Simulation summary

Task: estimate the GW (G₀W₀@r2SCAN) result for CsLiI2 (P4/nmm, No. 129) (+3% uniaxial strain parallel to [001]).
Answer: theoretical bandgap energy 5.51 eV